Computed values

Crystal  Space group  Theory  Incompressibility [GPa]
Sr2Ca2P2O  No. 139  r2SCAN+rVV10  63